First-principles data

| compound | case | method | remark | surface energy [J/m²] |
|---|---|---|---|---|
| hexagonal Rb₃Bi | (101̄0) surface plane | r2SCAN+rVV10 | may be polar | 0.36 |